DFT results

r²SCAN+U predicts that Mn$_{3}$Li$_{4}$F$_{12}$ (R$\bar{3}$) has a magnetic moment of 0.00 μ_B/atom. r2SCAN gives MnPaSi$_{2}$ (P2$_{1}$/m) an atomic volume of 16.4 Å³/atom. r2SCAN predicts that Ca2RuO4 (Pbca) has a mass per unit volume of 4.56 g/cm3, a formation energy ΔE$_{cp}$ relative to the most competing phases of 21 meV/atom and an E$_{coh}$ of 5.50 eV per atom. r²SCAN+rVV10 predicts that NbS$_{4}$ (P2/m) has an atomic volume of 22.5 Å³/atom.